tetragonal Be$_2$GeO$_4$ in I$\bar{4}$2d, tetragonal, temperature: 300, bands: hse06, carriers: electrons, doping: 19
functional: AMSET (r2SCAN's bands fitted to HSE06's, with spin-orbit coupling)
electron mobility at 300 K (AMSET): 148 cm²/Vs
electron drift mobility along the second-best axis at T = 300 K from AMSET: 143 cm²/Vs
polar optical phonon (POP) fraction of intrinsic electron scattering at 300 K: 96 %
Fröhlich scattering rate for electrons in the pristine material at 300 K: 24.6 per ps
electron mobility at n = 10¹⁹ cm⁻³ and 300 K (AMSET): 78 cm²/Vs
σ (AMSET, n$_e$ = 10¹⁹ cm⁻³, T = 300 K): 124 S/cm

cubic calcium iridium hydride Ca$_2$IrH$_6$ in Fm$\bar{3}$m, cubic
functional: HSE06
formation energy per atom: -0.65 eV per atom

CsLiWO4 in I-4
functional: HSE06, on the structure from r2SCAN
high-frequency dielectric constant (HSE06): 2.41

tetragonal lanthanum yttrium telluride LaYTe in I4/mmm, tetragonal
functional: PBEsol
Allen–Dynes logarithmic average frequency: 10.6 meV
intrinsic London penetration depth: 67 nm
clean-limit coherence length: 53 nm
relative spread of the superconducting gap Δ$_k$ across the Fermi surface: 113 %
twice the first moment of the Eliashberg function α²F(ω): 123 meV²

rhombohedral sodium aluminum fluoride Na$_3$AlF$_6$ in R3, rhombohedral
functional: HSE06
calculated E$_g$: 9.29 eV

CrSeCl in Pmma
functional: r2SCAN+rVV10
electron effective mass for density of states calculations: 1.22 m_0
lightest principal electron mass: 0.14 m_0
energy of the next band above the CBM at the same k-point, relative to the CBM: 0.60 eV
hole density-of-states effective mass: 0.50 m_0
smallest principal effective mass of holes: 0.14 m_0
highest hole effective mass in any crystal direction: 5.21 m_0

monoclinic PbGeP$_2$Se$_6$ in P2$_1$, monoclinic
functional: r²SCAN
density ρ: 5.05 g/cm^3
energy relative to the most stable decomposition products: 41 meV per atom
atomization energy per atom: 3.15 eV per atom

ilmenite-type CaPbO$_3$ in R$\bar{3}$, rhombohedral
functional: r²SCAN
effective mass of electrons: 0.40 m_0

hexagonal strontium cadmium iodide Sr$_2$Cd$_2$I in P6$_3$/mmc, hexagonal
functional: r2SCAN+rVV10
density ρ: 4.93 g/cm^3
atomization energy per atom: 2.40 eV per atom
total DOS at the Fermi energy: 0.52 per eV per atom

B16Ho3NaNi4 in I-4m2
functional: PBEsol
bulk modulus B: 189 GPa

SbOBr in C2/m
functional: r2SCAN+D4
mean atomic volume: 24.1 Å3/atom

trigonal B$_2$O$_3$ in P3$_2$, trigonal
functional: r2SCAN+rVV10
remark: without LO-TO splitting
ω$_{max}$(Γ): 1530 1/cm